Computed values

Be5PtTe6 (P42/mmc) by HSE → computed minimum direct band gap 1.78 eV
rhombohedral thallium(I) oxide (R$\bar{3}$m, no. 166) by r²SCAN → computed minimum direct band gap 1.05 eV
orthorhombic Ga1 Nb1 O6 Sn1 (Pna2$_{1}$, no. 33) by HSE → computed minimum direct band gap 4.88 eV, calculated density 6.32 g/cm3, E$_{compound}$ − E$_{competing}$ phases 40 meV per atom
MoB2S4 (R3m) by HSE → computed minimum direct band gap 2.47 eV
hexagonal B2 Pt3 S6 (P6/m, no. 175) by HSE → computed minimum direct band gap 1.34 eV
Na4NiPtO4 (Pmmm) by HSE → computed minimum direct band gap 2.96 eV
KNb3O8 (Cmcm) by r2SCAN+rVV10 → computed minimum direct band gap 3.22 eV
NiPt2O6 (C2/c) by r2SCANh → computed minimum direct band gap 2.10 eV, computed band gap in the presence of spin-orbit coupling 2.03 eV, calculated density 8.14 g/cm3, E$_{compound}$ − E$_{competing}$ phases 116 meV per atom
tetragonal Bi2 O1 Se2 (P4/nmm, no. 129) by HSE → computed minimum direct band gap 1.11 eV
BiScS3 (P21/m) by HSE → computed minimum direct band gap 2.04 eV
monoclinic Au1 Bi1 O2 (P2$_{1}$/m, no. 11) by r²SCAN → computed minimum direct band gap 1.91 eV
orthorhombic Se1 Sn2 Te1 (Pmc2$_{1}$, no. 26) by HSE → computed minimum direct band gap 1.11 eV